Simulation summary

r²SCAN+rVV10 gives the ordered Hg0.75Cd0.25Te (210) surface in P-43m, no. 215 (half a plane of Hg termination above 2 Te) a tensile surface stress averaged over directions of 0.2 N/m. r2SCAN predicts that the anti-K2NiF4-type Ca4As2O (103) surface (half a plane of Ca termination above As, from the bulk band edges) has an ionization potential of 2.24 eV. r²SCAN+rVV10 predicts that CsHg3Br7 in C2/m, no. 12 has a nearest neighbours (Hg–Br) of 2.47 Å and a nearest neighbours (Cs–Br) of 3.43 Å. r2SCAN gives the (010) surface of CaBiO(PO4) in P-1 (ending in O over P) a surface energy of 0.70 J/m². HSE06 gives the pyrite-type ZnSe2 (110) surface (Se termination above Zn2Se2, from the bulk band edges) an electron affinity of 3.85 eV. r2SCAN predicts that the (100) surface of SrIr2 in Fd-3m (ending in half a plane of Ir over Sr) has a surface energy of 1.42 J/m². r2SCAN predicts that the (10-1) surface of GaAl3N4 in Cm (ending in Al2N2 over GaAlN2 and, on the other side, ending in GaAlN2 over Al2N2) has a mean surface energy of 2.26 J/m², a filled surface states above valence top of 0.37 eV, an empty surface states below conduction bottom of 0.81 eV and a mean tensile surface stress averaged over directions of -1.7 N/m. DD-RSH-CAM gives a Se-site vacancy in OsSbSe in P21/c, no. 14 (remark: further charges may be stable) a transition level above valence band (+1/0) of 0.54 eV, a transition level below conduction band (+1/0) of 1.08 eV, a transition level above valence band (0/-1) of 0.59 eV, a transition level below conduction band (0/-1) of 1.03 eV, a transition level above valence band (-1/-2) of 0.78 eV and a transition level below conduction band (-1/-2) of 0.85 eV. r²SCAN with HSE06 band edges predicts that Se on O's site in rutile SnO2 in P42/mnm has a zero phonon line (hole capture at charge 0) of 1.48 eV, a relaxation energy (hole capture at charge 0) of 0.63 eV, a mean phonon energy (hole capture at charge 0) of 49 meV, a lower bound on the Huang Rhys factor (hole capture at charge 0) of 13.0, a classical barrier to nonradiative capture (hole capture at charge 0) of 0.29 eV and an emission peak if radiative (hole capture at charge 0) of 0.85 eV. r²SCAN with HSE06 band edges predicts that a Nb dopant on a Zr site in Na2Cu2ZrS4 in C2/m, no. 12 has a unpaired electrons (charge +1) of 0.00 and a unpaired electrons (charge 0) of 1. r²SCAN with HSE06 band edges gives a Mg dopant on an In site in BaIn2O4 in P21/m, no. 11 (2e Wyckoff site, (x, y, z) = (0.84, 0.25, 0.89)) (remark: further charges may be stable) an emission width at 300 K (electron capture at charge 0) of 0.55 eV. r2SCAN predicts that a defect pair of substitutional As and substitutional O in cubic diamond (C) (remark: As_C–O_C(0) has rearranged away from the named sites) has a transition level above valence band (+1/0) of 1.22 eV.